First-principles data

Within DD-PBE0 on HSE06 geometries, a Cr atom occupying a Mg lattice site (Cr_Mg) in MgO (space group #225) (charge 0, spin 2, about D4h symmetry, nucleus: Cr with 6 O at 2.07 to 2.20 Å, part of the defect and with the most spin) (remark: not checked against measurements) is found to have a ⁵³Cr quadrupolar coupling constant C_Q of -35.4 MHz. Within PBEsol on HSE06 geometries, a Cr atom occupying a Ge lattice site (Cr_Ge) in tetragonal GeO₂ (charge -1, spin 3/2, about D2h symmetry, nucleus: Cr with 6 O at 1.94 to 1.97 Å, part of the defect and with the most spin) (remark: not checked against measurements) is found to have a ⁵³Cr quadrupolar coupling constant C_Q of 3.88 MHz.